Calculated properties

cubic MgCu₃O₄ in #215, at 12 gigapascals by MS2 -> net magnetization 0.4 μ_B/atom
orthorhombic CdZnGeO₄ in #74, (010) biaxial strain, ε = +1.5% by GGA-PBE -> calculated direct gap Eg,dir 0.991 eV